First-principles data

CsPbI3 (I4/mcm) | PBEsol | electron effective mass m*: 0.17 m0